{"formula": "tetragonal SiO₂", "sg": "I-42d, No. 122", "case": "interstitial C (Cᵢ)", "xc": "r²SCAN", "change of the cell's net moment with one C atom added [μB]": 0.00}
{"formula": "Co10GaB3", "sg": "Fm-3m", "case": "interstitial C", "xc": "r²SCAN", "change of the cell's net moment with one C atom added [μB]": -1.33}
{"formula": "alpha-SrSiO3", "sg": "C2/c", "case": "interstitial C", "xc": "r²SCAN", "change of the cell's net moment with one C atom added [μB]": 0.00}
{"formula": "orthorhombic ScSi₃", "sg": "Cmcm, No. 63", "case": "interstitial C (Cᵢ)", "xc": "r²SCAN", "change of the cell's net moment with one C atom added [μB]": 0.00}